{"formula": "Pt2Cu3Au3 intermetallic", "sg": "P2/m", "case": "P2/m order with 53% unlike pairs", "xc": "SevenNet-0 (machine-learned potential)", "energy per atom referenced to the P2/m-ordered phase with 67% unlike pairs [meV per atom]": 34.93}